Calculated properties

CdAs (Pbca), (010) surface plane, 11.7 Å film; PET-OMAD-S (machine-learned potential); surface energy per unit area: 0.5 J/m2
HfTiSi2 (Pmn21), (100) surface, 3.7 Å film; DFT (PBEsol); surface energy per unit area: 2.2 J/m2
B11 TiCu, (100) surface plane, 9.2 Å film; PET-OMAD-S (machine-learned potential); surface energy per unit area: 2.3 J/m2
orthorhombic ZnGeN2, (100) surface plane, 8.2 Å film; DFT (PBE) (remark: doubtful: it includes the strain energy of another functional's geometry); surface energy per unit area: 1.6 J/m2
NbAl5 (P6322), (10-10) surface plane, 4.3 Å film; DFT (PBE); surface energy per unit area: 1.7 J/m2
Pd3Ni (C2/c), (001) surface plane, 6.6 Å film; DFT (LDA) (remark: doubtful: it includes the strain energy of another functional's geometry); surface energy per unit area: 1.9 J/m2
CoPt2Ni2 (Imm2), (010) surface plane, 3.6 Å film; DFT (PBEsol); surface energy per unit area: 2.4 J/m2
RuIrO4 (Cmmm), (010) surface plane, 6.3 Å film; DFT (LDA) (remark: doubtful: it includes the strain energy of another functional's geometry); surface energy per unit area: 1.8 J/m2
CaC2-I (I4/mmm), (110) surface, 8.1 Å film; SevenNet-l3i5 (machine-learned potential); surface energy per unit area: 0.3 J/m2
RhSi (P21/c), (010) surface plane, 6.9 Å film; DFT (PBE); surface energy per unit area: 1.7 J/m2
SrCl2 (Pnnm), (010) surface, 6.6 Å film; DFT (PBE) (remark: doubtful: it includes the strain energy of another functional's geometry); surface energy per unit area: 0.2 J/m2
IrPdSi2 (Pmn21), (010) surface plane, 10.8 Å film; r2SCAN+rVV10 (remark: doubtful: it includes the strain energy of another functional's geometry); surface energy per unit area: 2.6 J/m2